Calculated properties

formula	symmetry	theory	calculated band gap [eV]
tetragonal Bi$_{3}$F$_{5}$O$_{4}$Th	#85	HSE06 hybrid DFT	4.08
trigonal BaCl$_{6}$Sr$_{2}$	#164	r2SCAN meta-GGA	5.92